DFT results

Tl₃Fe₃As₂O₉ in P321 / the learned potential PET-OMATPES, at its own relaxed structure and not DFT's / MLIP-relaxed volume 16.28 Å³/atom / E_f (MLIP energies, MLIP-relaxed geometries) -1.217 eV/atom / MLIP energy above competing phases (MLIP-relaxed structures) 80 meV per atom
LiHfZr₃Cl₄ in R3̄m / HSE / calculated band gap Eg 0.0 eV
NaCu₂S₂ in P3̄m1 / r²SCAN / magnetic moment 0.0 Bohr magnetons per atom
Ca₂NCl in R3̄m / r²SCAN / mean atomic volume 19 Å³/atom
Hf₂Zr₂Zn₃ in I4/mmm / r²SCAN / mean atomic volume 19 Å³/atom
KNbWO₆ in Ima2 / r²SCAN / calculated band gap Eg 3.3 eV
Zr₂SiC in P6₃/mmc / r²SCAN / magnetic moment 0.0 Bohr magnetons per atom
Cs3LuI6 in C2 / r²SCAN+rVV10 / mean atomic volume 56 Å³/atom